monoclinic Li3Cu2Mg2Cr3O10 (C2/m, monoclinic) | r2SCAN+U | net spin moment 0.00 μ_B/atom
trigonal CuCo2Se3 (copper cobalt selenide) (P3m1, trigonal) | r2SCAN+rVV10 | cell volume per atom 17.1 Å^3/atom
CuIn4O3(OH)9 (P1), (10-1) surface | r2SCAN+rVV10 | surface energy per unit area 0.89 J/m2
tetragonal La2CoSb3 (lanthanum cobalt antimonide) (P4mm, tetragonal) | r2SCAN+rVV10 | heat of formation -0.96 eV/atom
monoclinic Cs3NaLiAl3TiF18 (Cm, monoclinic) | DFT (r2SCAN) | cell volume per atom 17.4 Å^3/atom
monoclinic Ba2Mn2O5 (barium manganese oxide) (C2, monoclinic) | DFT (r2SCAN) | volumetric mass density 5.98 g/cm3 | signed distance to the hull of all other phases (positive above) 34 meV/atom | cohesive energy of the solid 5.31 eV/atom
YCoAl4 (Cmcm), (112) surface, no spin | DFT (r2SCAN) | surface energy per unit area 1.54 J/m2
orthorhombic V-Mn-Zn compound V5Mn2Zn3 (Pmm2, orthorhombic) | DFT (r2SCAN) (remark: the magnetic order is undecided) | maximum on-site magnetic moment 2.67 μ_B | spontaneous magnetization 0.03 T | Fermi-level spin polarization magnitude 20 %